compound; symmetry; theory; volume [Å³ per atom]
monoclinic ordered In0.25Ga0.75Te0.5Se0.25S0.25; Cm; r2SCAN+D3(BJ); 28.1